Calculated properties

We ran r2SCAN+rVV10 on the reaction N-H* + Hf(NMe2)4 → N-Hf(NMe2)3* + HNMe2 (Hf(NMe2)4 = tetrakis(dimethylamido)hafnium) on aminated monoclinic HfO2(001), with 3.8 bridging NH2 and 3.8 bridging OH per nm² (1.06 nm² cell) (remark: the slab has a lower form) and found that its H–N separation at the saddle point for the bond that forms is 1.35 Å, its Hf–N separation at the saddle point for the bond that forms is 2.39 Å, its N–H separation at the saddle point for the bond that breaks is 1.25 Å and its minimum possible magnitude of the transition state's imaginary frequency is 981 cm^-1.
We ran r2SCAN+rVV10 on the reaction Hf(OiPr)4 → C12H27HfO4* + H* (by C-H scission, with the H going to the surface's N; Hf(OiPr)4 = tetraisopropoxohafnium) on bare cubic TaN(100), distorted (surface cell area 1.54 nm²) (remark: a structure isn't fully relaxed; the ideal slab's distortion is peculiar to this cell) and found that its H–N separation at the saddle point for the bond that forms is 1.21 Å, its C–H separation at the saddle point for the bond that breaks is 1.52 Å and its minimum possible magnitude of the transition state's imaginary frequency is 1014 cm^-1.